We ran r²SCAN on Zr4FeNi (P4/mmm) and found that its calculated band-gap energy is 0.0 eV.
We ran SCAN on RuMoTi2 (P4/mmm) and found that its calculated band-gap energy is 0.0 eV.
We ran PBEsol+D3(BJ)-ATM on YRb3I6 (R-3) (remark: doubtful: it relaxed to a cell whose proportions differ from the given one's by over 8%) and found that its calculated band-gap energy is 3.3 eV.
We ran MS2 on Mg2SnGeSe6 (R3) and found that its calculated band-gap energy is 0.3 eV.
When ordered Rb0.5Li0.5Cl (P4/nmm) (+2.4% uniaxial strain along [001]) is calculated with DD-r²SCANH+SOC, the calculated band-gap energy is 8.2 eV.
We ran HSE06 on MgPb2S2Se (I4/mmm) and found that its calculated band-gap energy is 1.6 eV.
When ordered Al0.8Ga0.2As (Imm2) is calculated with AM05, the calculated band-gap energy is 1.4 eV.
When AlGa2Pt2 (P-3m1) (on the lattice of Ni2Ga2Al) is calculated with rSCAN, the calculated band-gap energy is 0.0 eV.
When La3SeS2 (P-3m1) (on the lattice of Y3SeS2) is calculated with HSE06, the calculated band-gap energy is 0.0 eV.
We ran PBEsol on vanadium diantimonide (I4/mcm) (-3% biaxial strain in the (110) plane, other dimensions held) and found that its calculated band-gap energy is 0.0 eV.
When Li2O (P42/mnm) is calculated with HSEsol, the calculated band-gap energy is 5.1 eV. Measurements on Li2O (Fm-3m) find a band gap of 8.0 eV (single crystal).
When AlCuCaSr (Cm) is calculated with WC, the calculated band-gap energy is 0.0 eV.
When MnK2F2Cl4 (I4/mmm) is calculated with PBEsol, the calculated band-gap energy is 1.2 eV.
We ran r²SCAN on Ca2Sr6N4Se (R3m) and found that its calculated band-gap energy is 0.5 eV.
We ran HSE06 on AlAg5 (P4/mmm) (at 3 GPa) and found that its calculated band-gap energy is 0.0 eV.
We ran WC on HfPtAl (P63/mmc) (on the lattice of TiPtAl) and found that its calculated band-gap energy is 0.0 eV.